DFT results

gas-phase protolysis Rh(C2H4)2Cp + N2H4 → Rh(NH2NH)(C2H4)2 + CpH by PBE0-D3(BJ)//ωB97X-D3(BJ) (remark: the same calculation in ωB97M-V missed its lab check on transition metals' reaction enthalpies) → Δ_rH(298 K) 124.3 kJ/mol
gas-phase reaction Ta(nBu)Cl4 → TaHCl4 + C4H8, C4H8: 1-butene by PBE0-D3(BJ) (remark: not checked against measurements) → ΔH_rxn at 298 K 125.3 kJ/mol, entropy of reaction at 298 K and 1 bar 173 J/(mol K)
gas-phase reaction ScCp3 → ScCp2 + Cp by PBE0-D3(BJ) (remark: not checked against measurements) → Δ_rH(298 K) 289.0 kJ/mol, entropy of reaction at 298 K and 1 bar 241 J/(mol K)
gas-phase reaction MoCpEt(CO)3 → MoCpH(CO)3 + C2H4 by r²SCAN-D4//PBE0-D3(BJ) (remark: not checked against measurements) → ΔH_rxn at 298 K 56.9 kJ/mol
gas-phase reaction Te(vinyl)2 → TeH(vinyl) + C2H2 by r²SCAN-D4//PBE0-D3(BJ) (remark: not checked against measurements) → ΔH_rxn at 298 K 161.7 kJ/mol
gas-phase reaction Al(iPr-amd)(CH3)2 → Al(CH3)2 + iPr-amd, iPr-amd: N,N'-diisopropylacetamidinate by r²SCAN+rVV10//PBE0-D3(BJ) (remark: not checked against measurements) → Δ_rH(298 K) 485.8 kJ/mol
gas-phase reaction CoCl2(tmeda) + NH3 → CoCl(NH2)(tmeda) + HCl, tmeda: tetramethylethylenediamine by r²SCAN-D4//PBE0-D3(BJ) (remark: not checked against measurements) → ΔH_rxn at 298 K 130.5 kJ/mol
gas-phase reaction ZnH2 + NH3 → ZnH(NH2) + H2 by r²SCAN-D4//PBE0-D3(BJ) (remark: not checked against measurements) → ΔH_rxn at 298 K -15.6 kJ/mol
gas-phase reaction Ru(acac)2(CO) + SiH3OH → RuH(OSiH3)(acac)2(CO), second reactant: a molecular model of a lone silanol, in its smallest model; surface modeled: silica; acac: acetylacetonate by r²SCAN-D4//ωB97X-D3(BJ) (remark: not checked against measurements; the product's new H bridges the metal and a ligand's carbon; a species has a lower, rearranged form) → Δ_rH(298 K) 52.6 kJ/mol
gas-phase reaction Zn(iPr-amd)(C2H5) → ZnH(iPr-amd) + C2H4, iPr-amd: N,N'-diisopropylacetamidinate by ωB97M-V//PBE0-D3(BJ) (remark: not checked against measurements) → Δ_rH(298 K) 97.4 kJ/mol
the gas-phase reaction [CH3][N]1[SiH]2[N]([CH3])[C]12[CH3] → [CH3][N]1[Si]2[N]([CH3])[C]12[CH3] + H by ωB97M(2)//PBE0-D3(BJ) (remark: not checked against measurements) → Δ_rH(298 K) 307.5 kJ/mol
the gas-phase reaction Ru(C6H6)(tmm) → Ru(tmm) + C6H6, tmm: trimethylenemethane by r²SCAN+rVV10//PBE0-D3(BJ) (remark: not checked against measurements) → Δ_rH(298 K) 307.9 kJ/mol